First-principles data

When TiMo4Ga2 (Pmm2) is calculated with r²SCAN, the ΔHf is -0.3 eV per atom.

When potassium ferrite (Pna2_1) is calculated with HSE, the calculated min. direct gap is 4.78 eV, the density is 3.24 g/cm^3 and the E_hull (compound itself excluded from the hull) is -79 meV/atom.

When ZnSc2S4 thiospinel is calculated with r²SCAN, the volume per atom is 21 Å^3/atom.

When Sr2ON2 (I4_1/amd) is calculated with HSE, the calculated min. direct gap is 1.51 eV, the density is 4.49 g/cm^3 and the E_hull (compound itself excluded from the hull) is 42 meV/atom.

We ran r2SCAN+U on Cu2Cd3O5 (P21/c) and found that its ΔHf is -1.1 eV per atom.

We ran r2SCAN+rVV10 on Mg2Ti2Se5 (C2/c) and found that its ΔHf is -1.4 eV per atom.

When Mn2GeTaSe6 (R-3m) is calculated with r2SCAN+rVV10 (remark: the magnetic order is undecided), the maximum local moment m_max is 3.44 μB, the magnetisation μ0M is 0.36 T, the spin polarization ratio at the Fermi energy (absolute value) is 52 % and the energy advantage of parallel spin alignment over the best alternative arrangement is 1 meV per magnetic atom.

We ran r²SCAN on Y10TiB16O3 (P-3m1) and found that its magnetic moment is 0.0 μB/atom.